First-principles data

HgZn2S3 (R3m) by SevenNet-0 (machine-learned potential) (remark: without LO-TO splitting) -> highest zone-center phonon 300 cm-1